Computed values

crystal	symmetry	method	remark	mixing energy relative to NaGeBiTe₃ and NaGeSbTe₃ in the P3m1 structure [meV atom⁻¹]
Na2Ge2BiSbTe6	Cm	hybrid DFT (HSE06)	doubtful: it includes the strain energy of another functional's geometry	0.604